First-principles data

We ran r²SCAN on CaLa<sub>3</sub>Cu<sub>2</sub> (No. 26) and found that its N(E<sub>F</sub>) is 0.95 per eV per atom.
We ran r²SCAN+U on VO<sub>2</sub> (No. 12) and found that its B/G ratio is 2.46, its longitudinal acoustic velocity is 7.82 km s⁻¹, its sound velocity v<sub>T</sub> (shear mode) is 4.02 km s⁻¹, its Debye velocity is 4.50 km s⁻¹, its Debye temperature is 601 K and its minimum lattice thermal conductivity κ<sub>min</sub> is 1.8 W m-1 K-1. In the lab, VO2 (P21/c) shows a Debye temperature of 750 K.
When MgMnPt<sub>6</sub> (No. 123) is calculated with r²SCAN + SOC, the magnetocrystalline anisotropy energy per unit volume is -1.92 MJ/m³, the magnetic anisotropy energy (MAE) is -1.4 meV per magnetic atom and the total spin magnetisation (μ₀M_spin) is 0.42 T.
When D024 TiPd3 (P63/mmc) is calculated with r²SCAN, the Drude plasma frequency is 2.39 eV, the rms Fermi velocity ⟨v_F²⟩^(1/2) is 3.09 ×10⁵ m/s, the ρ·λ is 37.1 ×10⁻¹⁶ Ω m², the lowest Drude plasma frequency is 2.27 eV, the maximum plasma frequency is 2.59 eV and the product of resistivity and electron mean free path along the most favourable axis is 27.3 ×10⁻¹⁶ Ω m².
When V<sub>2</sub>Ni<sub>3</sub>B<sub>2</sub> (No. 65) is calculated with r²SCAN, the theoretical bandgap is 0.00 eV.
When Mn3Am2Sb4S12 (C2/m) is calculated with r²SCAN, the net magnetization is 0.00 μB per atom.
When HgTl<sub>2</sub>S (No. 160) is calculated with r²SCAN+rVV10, the Im ε<sub>inter</sub> at ħω = 3 eV is 14 and the Im ε<sub>inter</sub> at ħω = 5 eV is 5.8.
We ran r²SCAN on Mg<sub>5</sub>Ag<sub>5</sub>Zn<sub>2</sub> (No. 166) and found that its Drude plasma frequency is 6.80 eV, its rms Fermi velocity ⟨v_F²⟩^(1/2) is 10.8 ×10⁵ m/s, its ρ·λ is 12.0 ×10⁻¹⁶ Ω m², its lowest Drude plasma frequency is 5.56 eV, its maximum plasma frequency is 7.34 eV and its product of resistivity and electron mean free path along the most favourable axis is 10.6 ×10⁻¹⁶ Ω m².